DFT results

[DFT-HSE06] h-boron nitride, point defect N_B, at the measured lattice, charge +1, spin 1/2, about D3h symmetry, nucleus: B with 3 N at 1.45 Å, 3.63 Å from the atom with the most spin, mean of 6 alike: nuclear quadrupole coupling constant of ¹¹B = 3.71 MHz, asymmetry parameter η = 0.01, local spin population from Voronoi analysis = 0.001 electrons
[DFT-HSE06] 4H-carborundum (#186), complex of a B-for-C substitution and a vanadium-for-Si substitution, 4H polytype, charge -1, spin 1/2, on the quasi-cubic site of C and the quasi-cubic site of Si, about Cs symmetry, nucleus: B with 3 Si at 1.92 to 1.93 Å and 1 V at 2.00 Å, part of the defect, 2.0 Å from the atom with the most spin (remark: a mean over unlike nuclei or directions; sensitive to the k-mesh): nuclear quadrupole coupling constant of ¹¹B = 0.15 MHz, local spin population from Voronoi analysis = -0.039 electrons, spin-up minus spin-down s occupation in the atom's PAW sphere = -0.006 electrons, integrated p spin density inside the atomic PAW sphere = -0.030 electrons